When monoclinic ordered Mg0.5Zn0.5O (#8) is calculated with r2SCAN, the static dielectric constant is 7.0. We ran PBEsol on zinc-blende ZnSe (F-43m) (+1.5% uniaxial strain along [110]) (remark: doubtful) and found that its static dielectric constant is 10.4. Experiment gives unstrained ZnSe (zincblende, F-43m) a static permittivity of 9.2.